At the r2SCAN meta-GGA level, Li2CuAgF4 (P-6m2) (1 + 1 superlattice) shows a mean density of states in a window of roughly ±0.4 eV centred on E_F of 0.233 states/eV per atom.
At the PW91 level, ordered Hf0.5Zr0.5CrCN (P3m1, #156) (superlattice, 1/1 stacking) (remark: not the ground state) shows a mean density of states in a window of roughly ±0.4 eV centred on E_F of 0.682 states/eV per atom, a spin polarisation in the vicinity of the Fermi level of 48.33 % and a largest single-site spin moment (m_max) of 1.633 Bohr magnetons.
According to LDA (VWN), Pt2NiPdGe4 (platinum nickel palladium germanide) (Pm, #6) (superlattice, 1/1 stacking) has a mean density of states in a window of roughly ±0.4 eV centred on E_F of 0.316 states/eV per atom.
At the DFT (PBEsol) level, MnFeCo2Pt2Ni2 (P4mm) (1 + 1 superlattice) shows a mean density of states in a window of roughly ±0.4 eV centred on E_F of 0.985 states/eV per atom, a spin polarisation in the vicinity of the Fermi level of -22.07 % and a largest single-site spin moment (m_max) of 3.294 Bohr magnetons.
At the WC level, intermetallic FePdNi2 (P4/mmm, #123) shows a mean density of states in a window of roughly ±0.4 eV centred on E_F of 0.859 states/eV per atom, a spin polarisation in the vicinity of the Fermi level of -61.37 % and a largest single-site spin moment (m_max) of 2.983 Bohr magnetons.
At the DFT (PBE) level, ordered Hf0.5Zr0.5C (C2/m, #12) shows a mean density of states in a window of roughly ±0.4 eV centred on E_F of 0.154 states/eV per atom.
At the revTPSS level, Ti2MoWCN (Imm2, #44) (superlattice, 1/1 stacking) shows a mean density of states in a window of roughly ±0.4 eV centred on E_F of 0.688 states/eV per atom.
At the r2SCAN meta-GGA level, Sc2ZrAs2S2 (Pmmm) shows a mean density of states in a window of roughly ±0.4 eV centred on E_F of 0.332 states/eV per atom.
At the DFT (PBEsol) level, Ti4CN (I-4m2, #119) shows a mean density of states in a window of roughly ±0.4 eV centred on E_F of 0.585 states/eV per atom.
According to DFT (PBE), CoNiCu (Imm2) has a mean density of states in a window of roughly ±0.4 eV centred on E_F of 1.130 states/eV per atom, a spin polarisation in the vicinity of the Fermi level of -70.62 % and a largest single-site spin moment (m_max) of 1.683 Bohr magnetons.
At the DFT (PBEsol) level, AuNiPdGe (gold nickel palladium germanide) (P3m1, #156) (remark: doubtful) shows a mean density of states in a window of roughly ±0.4 eV centred on E_F of 0.669 states/eV per atom.
According to WC, TaSnC2 (tantalum tin carbide) (P3m1, #156) (superlattice, 4/4 stacking) has a mean density of states in a window of roughly ±0.4 eV centred on E_F of 0.252 states/eV per atom.
According to TPSS, intermetallic Mo2NiAg (Pmm2, #25) has a mean density of states in a window of roughly ±0.4 eV centred on E_F of 0.816 states/eV per atom.
At the WC level, CaCoO2 (calcium cobalt oxide) (P4/mmm, #123) shows a mean density of states in a window of roughly ±0.4 eV centred on E_F of 0.664 states/eV per atom, a spin polarisation in the vicinity of the Fermi level of -73.41 % and a largest single-site spin moment (m_max) of 1.724 Bohr magnetons.
According to revPBE+D3(BJ), Ga3AsSb2 (P3m1) (remark: doubtful) has a mean density of states in a window of roughly ±0.4 eV centred on E_F of 0.049 states/eV per atom.
According to MS2, ordered TaSi0.75Ge0.25 (Pmmm, #47) has a mean density of states in a window of roughly ±0.4 eV centred on E_F of 0.421 states/eV per atom.